DFT results

La$_{3}$N$_{4}$Zr in P6$_{3}$/mmc | DFT (r2SCAN) | computed energy band gap 0.00 eV
AlN$_{3}$OTh$_{2}$ in I4mm | hybrid DFT (HSE06) | computed energy band gap 1.43 eV
tugarinovite (molybdenum dioxide) | DFT (r2SCAN) | computed energy band gap 0.00 eV
MgN$_{5}$SrYZr$_{2}$ in P3m1 | hybrid DFT (HSE06) | computed energy band gap 1.33 eV
As$_{2}$Ba$_{2}$Mn$_{2}$Te$_{5}$Zn$_{4}$ in I-4m2 | hybrid DFT (HSE06) | computed energy band gap 1.35 eV
Pb$_{4}$Po$_{3}$Sr$_{12}$Te$_{13}$ in R-3m | hybrid DFT (HSE06) | computed energy band gap 1.10 eV
CdHoMnO$_{6}$Sc in R3 | r2SCAN+U (remark: 4f levels left out) | computed energy band gap 2.60 eV
Ge$_{7}$Rb$_{7}$SiTe$_{12}$Tl in R3 | hybrid DFT (HSE06) | computed energy band gap 1.84 eV
Al2ZrO5 in C2/c | hybrid DFT (HSE06) | computed energy band gap 5.10 eV
Ni7O8 in Fm-3m | hybrid DFT (HSE06) | computed energy band gap 2.62 eV
Li2Cr2B4O9(OH)3 in P1 | r2SCAN+U | computed energy band gap 0.56 eV
BiOF (bismuth oxyfluoride) in Pbcm | hybrid DFT (HSE06) | computed energy band gap 4.41 eV [expt.: BiOF (P4/nmm): band gap = 3.64 eV]
LiNaS in P4/nmm | r2SCAN+rVV10 | computed energy band gap 3.68 eV
cadmium germanium phosphide chalcopyrite | hybrid DFT (HSE06) | computed energy band gap 1.67 eV [expt.: band gap = 1.8 eV (chalcopyrite, 298 K)]
Mn$_{2}$O$_{5}$Tb$_{2}$ in Cm | hybrid DFT (HSE06) (remark: 4f levels left out) | computed energy band gap 2.92 eV
BiGaO$_{4}$ in I4$_{1}$md | DFT (r2SCAN) | computed energy band gap 0.00 eV
MgBeSiO4 in Pc | evGW0 | computed energy band gap 8.88 eV
La2NiGa3 in P6/mmm | DFT (r2SCAN) | computed energy band gap 0.00 eV
Cu$_{2}$NiS$_{5}$W in Ibam | HSE06+D3 | computed energy band gap 1.71 eV
SrZn3O4 in P3121 | DFT (r2SCAN) | computed energy band gap 1.87 eV
Ge$_{5}$H$_{8}$N$_{4}$S$_{10}$Zn$_{2}$ in I-4 | hybrid DFT (HSE06) | computed energy band gap 3.99 eV
FeTe2 in Pa-3 | hybrid DFT (HSE06) | computed energy band gap 0.00 eV [expt.: FeTe2 (Pnnm): band gap = 0.92 eV (thermal gap)]
K$_{7}$LiSi$_{8}$ in Pa-3 | hybrid DFT (HSE06) | computed energy band gap 2.30 eV
Be$_{2}$CN$_{2}$O in Fmm2 | r2SCAN+rVV10 | computed energy band gap 3.12 eV